Ce on Ga's site in β-Ga2O3 (C2/m) (octahedral Ga site, charge +1, no free-carrier scattering, 1e20 defects/cm³, averaged over directions) was studied in PBEsol (partly with r²SCAN force constants) + T-matrix and Boltzmann transport (remark: the same calculation in r2SCAN missed its lab check on dopants that give free carriers; the defect's scattering is probably a little low; probably a little high, from the phonon mesh), where its reduction in lattice thermal conductivity at 300 K equals 29 % and its excess thermal resistivity at 300 K equals 25 m K/kW.